Computed values

formula & method & remark & migration barrier of the pair of substitutional Ti and a vacancy on Al sites (along [1-10]) [eV] & migration barrier of the pair of substitutional Ti and a vacancy on Al sites (along [11-6]) [eV] & migration barrier of the Ti interstitial or interstitialcy (along [1-10]) [eV] & migration barrier of the Ti interstitial or interstitialcy (along [11-6]) [eV] \\
\hline
Ti diffusion along the Σ19 (331)[1-10] symmetric tilt grain boundary in fcc Al & GGA-PBEsol & the same calculation in r2SCAN missed its lab check & 1.14 & 1.29 & 0.80 & 1.18 \\